Computed values

crystal & symmetry & theory & calculated E_g [eV] \\
\hline
CaCdOS & P6_3mc & DD-RSH-CAM & 3.46 \\